Computed values

| Formula | Space group | Functional | Result |
|---|---|---|---|
| NiPd6Ta2 | Fmmm | r2SCAN | imaginary part of the interband dielectric function at 3 eV 19; imaginary part of the interband dielectric function at 5 eV 9.2 |
| C2Se3TeY6 | C2/m | r2SCAN | imaginary part of the interband dielectric function at 0.5 eV 11; imaginary part of the interband dielectric function at 0.75 eV 7.0; imaginary part of the interband dielectric function at 1 eV 11; imaginary part of the interband dielectric function at 1.25 eV 6.0; imaginary part of the interband dielectric function at 1.5 eV 3.6; imaginary part of the interband dielectric function at 2 eV 4.6 |
| IrMgSc | I4mm | r2SCAN | imaginary part of the interband dielectric function at 3 eV 14; imaginary part of the interband dielectric function at 5 eV 8.8 |
| Ti3ON | R3c | r2SCAN | imaginary part of the interband dielectric function at 3 eV 16; imaginary part of the interband dielectric function at 5 eV 6.3 |
| AsBBa2Pt6 | R-3m | r2SCAN | imaginary part of the interband dielectric function at 0.5 eV 93; imaginary part of the interband dielectric function at 0.75 eV 38; imaginary part of the interband dielectric function at 1 eV 25; imaginary part of the interband dielectric function at 1.25 eV 22; imaginary part of the interband dielectric function at 1.5 eV 20; imaginary part of the interband dielectric function at 2 eV 21 |
| As5Ca8S | I-4 | r2SCAN+rVV10 | imaginary part of the interband dielectric function at 3 eV 11; imaginary part of the interband dielectric function at 5 eV 8.6 |
| BaCu4Se4 | I4/m | r2SCAN | imaginary part of the interband dielectric function at 0.5 eV 33; imaginary part of the interband dielectric function at 0.75 eV 11; imaginary part of the interband dielectric function at 1 eV 2.4; imaginary part of the interband dielectric function at 1.25 eV 1.4; imaginary part of the interband dielectric function at 1.5 eV 0.86; imaginary part of the interband dielectric function at 2 eV 1.1 |
| CuGaMgRu | Pmmm | r2SCAN | imaginary part of the interband dielectric function at 3 eV 16; imaginary part of the interband dielectric function at 5 eV 10 |
| AlAu3 | Immm | r2SCAN | imaginary part of the interband dielectric function at 0.5 eV 36; imaginary part of the interband dielectric function at 0.75 eV 43; imaginary part of the interband dielectric function at 1 eV 56; imaginary part of the interband dielectric function at 1.25 eV 31; imaginary part of the interband dielectric function at 1.5 eV 22; imaginary part of the interband dielectric function at 2 eV 15 |
| La2Ir4CuP3 | P-4m2 | r2SCAN | imaginary part of the interband dielectric function at 0.5 eV 16; imaginary part of the interband dielectric function at 0.75 eV 16; imaginary part of the interband dielectric function at 1 eV 22; imaginary part of the interband dielectric function at 1.25 eV 25; imaginary part of the interband dielectric function at 1.5 eV 20; imaginary part of the interband dielectric function at 2 eV 21 |
| AlLaNiPd | P6_3mc | r2SCAN | imaginary part of the interband dielectric function at 0.5 eV 67; imaginary part of the interband dielectric function at 0.75 eV 40; imaginary part of the interband dielectric function at 1 eV 26; imaginary part of the interband dielectric function at 1.25 eV 14; imaginary part of the interband dielectric function at 1.5 eV 15; imaginary part of the interband dielectric function at 2 eV 17 |
| MoPt6Zn | P4/mmm | r2SCAN | imaginary part of the interband dielectric function at 0.5 eV 65; imaginary part of the interband dielectric function at 0.75 eV 69; imaginary part of the interband dielectric function at 1 eV 59; imaginary part of the interband dielectric function at 1.25 eV 55; imaginary part of the interband dielectric function at 1.5 eV 47; imaginary part of the interband dielectric function at 2 eV 47 |
| CoNbRuZn | F-43m | r2SCAN | imaginary part of the interband dielectric function at 0.5 eV 46; imaginary part of the interband dielectric function at 0.75 eV 40; imaginary part of the interband dielectric function at 1 eV 37; imaginary part of the interband dielectric function at 1.25 eV 31; imaginary part of the interband dielectric function at 1.5 eV 28; imaginary part of the interband dielectric function at 2 eV 30 |
| Au2LaZn | Cmcm | r2SCAN | imaginary part of the interband dielectric function at 0.5 eV 93; imaginary part of the interband dielectric function at 0.75 eV 61; imaginary part of the interband dielectric function at 1 eV 45; imaginary part of the interband dielectric function at 1.25 eV 27; imaginary part of the interband dielectric function at 1.5 eV 17; imaginary part of the interband dielectric function at 2 eV 12 |
| PdPtZn | Cmmm | r2SCAN | imaginary part of the interband dielectric function at 3 eV 9.6; imaginary part of the interband dielectric function at 5 eV 5.9 |
| Ir2WZn | P4/mmm | r2SCAN | imaginary part of the interband dielectric function at 0.5 eV 30; imaginary part of the interband dielectric function at 0.75 eV 22; imaginary part of the interband dielectric function at 1 eV 23; imaginary part of the interband dielectric function at 1.25 eV 20; imaginary part of the interband dielectric function at 1.5 eV 19; imaginary part of the interband dielectric function at 2 eV 34 |